First-principles data

transition-state theory on r2SCAN+rVV10 run on amorphous HfO2 surface bearing 6.7 OH groups per nm², reaction O-H* + Hf(NMe2)4 → O-Hf(NMe2)3* + HNMe2 (Hf(NMe2)4 = tetrakis(dimethylamido)hafnium) at a full inhibitor layer of (dimethylamino)dimethyl(3,3,3-trifluoropropyl)silane (bound by SiMe2(C2H4CF3)(NMe2) + H* → SiC5H10F3* + C2H7N; 1.7 per nm²), cell footprint 1.19 nm², gas pressure set to 10 Pa (remark: not checked against measurements; a surface atom is drawn up, over an unknown barrier; from a constrained structure, not a true saddle; one patch of a glass that a learned potential made; the top may be a constrained point on the way into the layer; with estimated vibrations) finished: Arrhenius activation energy at 250 °C, relative to the adsorbed state = 1.04 eV, log₁₀ of the Arrhenius prefactor for the surface reaction starting from the adsorbed state, in s⁻¹, at 250 °C = 9.3, common logarithm of the forward reaction rate coefficient (per second, from the adsorbed state) at 250 °C = -0.8, log10 of the back-reaction rate constant in s⁻¹ at 250 °C = 6.4, log10 of the reactive sticking probability at 250 °C = -13.3